Calculated properties

With SevenNet-l3i5+D3(BJ) (machine-learned potential), we obtain for Al2InO6Y (Imm2) a polycrystalline shear wave velocity of 4.102 km s⁻¹ and a θD from elastic constants of 628.4 K.